ωB97M-V without VV10//ωB97X-D3(BJ) predicts that gaseous Co(CF3)(CO)3 (name: tricarbonyl(trifluoromethyl)cobalt) (remark: a ground state's spin is unsure) has a total dipole moment of 3.82 D.